## V$_3$B$_4$ (Immm)
DFT-r2SCAN results
ρ: 5.49 g cm⁻³
ΔE vs. competing phases: 6 meV per atom
density of states at the Fermi energy: 0.38 per eV per atom
observed: density = 5.44 g/cm³ (D7b, orthorhombic, calculated from the unit cell)